the orthorhombic Cd1 Ga1 N1 O1 (100) surface (Pca2_1, #29) (11.6 Å thick layer) was studied in r2SCAN, where its surface energy equals 1.3 J/m2. Within r2SCAN, a neutral Zn_Al center (5-fold site) in tetragonal Al3 Ca2 Mg1 Zn4 (P-4m2, #115) (30-atom simulation cell, with respect to the elemental phases) is found to have a formation energy of 0.1 eV. Within r2SCAN, a Ru_Ir center in trigonal Ga2 Ir2 La1 Sr1 (P-3m1, #164) (1 in every 8 substituted) is found to have a substitution energy of 1.1 eV. A Pd_Nb center in trigonal Nb1 S1 (P-3m1, #164) (1 in every 18 substituted) was studied in PBEsol, where its substitution energy equals 1.4 eV.